Computed values

GeH4 adsorbed on clean Si(100)-(2×2), primitive cell, buckled dimers, coverage 0.85 per nm², reacted: split into GeH3 (on Si) and H (on Si), 1 Ge-H bond opened; RPBE-D3//r²SCAN+rVV10 (remark: the same calculation in r2SCAN+rVV10 missed its lab check; other products may be lower); reactive chemisorption energy, gas-phase reference (negative = exothermic): -1.81 eV
SiMe3(NEt2) adsorbed on amorphous SiO2 with 4.1 OH per nm², coverage 0.69 per nm², reacted: SiC7H20N (with H from the surface, unbound); HSE06-D3//r²SCAN+rVV10 (remark: the same calculation in r2SCAN+rVV10 missed its lab check; one small patch, and a learned potential made the glass; the surface is metastable, as it has a lower form; other products may be lower); reactive chemisorption energy, gas-phase reference (negative = exothermic): -1.15 eV
HfCl4 adsorbed on bare rutile TiO2(110), coverage 0.87 per nm², reacted: split into HfCl3 (on O and Ti) and Cl (on Ti), 1 Hf-Cl bond opened; RPBE-D3//r²SCAN+rVV10 (remark: not checked against measurements; depends on the slab's thickness; other products may be lower); reactive chemisorption energy, gas-phase reference (negative = exothermic): -2.30 eV
Ta(NMe2)5 adsorbed on amorphous InGaZnO4 with 6.9 OH per nm², coverage 0.86 per nm², reacted: TaC10H31N5 (with H from the surface, on Ga and O); rev-vdW-DF2//r²SCAN+rVV10 (remark: not checked against measurements; one small patch, and a learned potential made the glass; the surface is metastable, as it has a lower form; other products may be lower); reactive chemisorption energy, gas-phase reference (negative = exothermic): -1.65 eV
Cl2 adsorbate on dimerized Si0.5Ge0.5(100), 2×1 reconstruction, every dimer atom carrying exactly one Cl, coverage 0.82 per nm², reacted: split into 2 × Cl (on Si), 1 Cl-Cl bond opened; HSE06-D3//r²SCAN+rVV10 (remark: not checked against measurements; one random arrangement of the alloy; other products may be lower); reactive chemisorption energy, gas-phase reference (negative = exothermic): -1.73 eV
EtSH adsorbed on bare wurtzite ZnO(10-10), coverage 0.75 per nm², reacted: split into C2H5S (on Zn) and H (on O), 1 S-H bond opened; r²SCAN+rVV10 (remark: not checked against measurements; other products may be lower); reactive chemisorption energy, gas-phase reference (negative = exothermic): -1.74 eV
HCl on GaN(10-10) with every surface Ga bonded to one F and every surface N bonded to one H, coverage 1.01 per nm², reacted: split into Cl (on Ga) and HF (with F from the surface, unbound), 1 Cl-H bond opened; r²SCAN+rVV10 (remark: not checked against measurements; other products may be lower); reactive chemisorption energy, gas-phase reference (negative = exothermic): -0.85 eV
H2Se on clean Mo(110), coverage 0.89 per nm², reacted: split into Se (on Mo) and 2 × H (on Mo), 2 Se-H bonds opened; rev-vdW-DF2 (remark: the same calculation in r2SCAN+rVV10 missed its lab check; other products may be lower); reactive chemisorption energy, gas-phase reference (negative = exothermic): -4.83 eV
SF4 adsorbed on hydroxylated m-HfO2(-111), 2.3 terminal + 2.3 bridging OH nm⁻², coverage 0.76 per nm², reacted: split into SF3 (on O) and F (on Hf), 1 S-F bond opened; r²SCAN+rVV10 (remark: not checked against measurements; other products may be lower); reactive chemisorption energy, gas-phase reference (negative = exothermic): -1.66 eV
acetylacetone (enol) adsorbed on hydroxylated β-Ga2O3(010), with 5.8 terminal OH and 5.8 bridging OH per nm², coverage 0.73 per nm², reacted: split into C5H7O2 (on Ga) and H (on O), 1 O-H bond opened; r²SCAN+rVV10 (remark: not checked against measurements; other products may be lower); reactive chemisorption energy, gas-phase reference (negative = exothermic): -1.26 eV
ZnMe2 adsorbed on bare RuAl(110), coverage 1.00 per nm², reacted: split into ZnCH3 (on Ru) and CH3 (on Al and Ru), 1 Zn-C bond opened; r²SCAN+rVV10 (remark: this method missed its lab check; other products may be lower); reactive chemisorption energy, gas-phase reference (negative = exothermic): -2.27 eV
SiMe2Cl2 adsorbed on bare Ge(100), with buckled dimers (p(2×2)), coverage 0.78 per nm², reacted: split into SiC2H6Cl (on Ge) and Cl (on Ge), 1 Si-Cl bond opened; rev-vdW-DF2//r²SCAN+rVV10 (remark: the same calculation in r2SCAN+rVV10 missed its lab check; other products may be lower); reactive chemisorption energy, gas-phase reference (negative = exothermic): -1.32 eV
1,3-dimethylimidazol-2-ylidene adsorbed on Ru(0001), with a full layer of H in fcc hollows, coverage 0.99 per nm², reacted: C5H9N2 (with H from the surface, unbound); r²SCAN+rVV10 (remark: not checked against measurements; other products may be lower); reactive chemisorption energy, gas-phase reference (negative = exothermic): -1.74 eV
NF3 on amorphous Al2O3 with fluorine at 7.2 per nm², coverage 0.90 per nm², reacted: split into NO (with O from the surface, unbound) and 3 × F (on Al), 3 F-N bonds opened; rev-vdW-DF2//r²SCAN+rVV10 (remark: not checked against measurements; one small patch, and a learned potential made the glass; the surface is metastable, as it has a lower form; other products may be lower); reactive chemisorption energy, gas-phase reference (negative = exothermic): -4.46 eV